gas-phase WO2Cl2 + BH3 → WH(O)(BH2O)Cl2 addition intermediate, singlet state, old and new bonds both present by PBE0-D3(BJ)//ωB97X-D3(BJ) (remark: not checked against measurements) -> H_rel (298 K, separated reactants as zero) -106.9 kJ/mol
TaO2⁻ + I dissociation channel of electron attachment to an isolated TaO2I molecule by r²SCAN-D4//ωB97X-D3(BJ) (remark: not checked against measurements) -> E_th (thermochemical, 0 K) 1.28 eV
alpha-alumina, Ge-vacancy pair (Ge_Al–v_Al), charge +1, spin 3/2, about C3 symmetry, nucleus: Al with 6 O at 1.85 to 1.97 Å, 4.0 Å from the atom with the most spin, mean of 3 alike by PBEsol on HSE06 geometries (remark: a state with opposed spins is lower; the ground state is unsure) -> e²qQ/h of ²⁷Al 2.90 MHz, Voronoi atomic spin population ρ 0.007 electrons
the gas-phase dissociation AlMe2F⁻ → AlMe2⁻ + F by ωB97M-V//ωB97X-D3(BJ) (remark: not checked against measurements; the ion is at best metastable) -> dissociation energy at 0 K 6.01 eV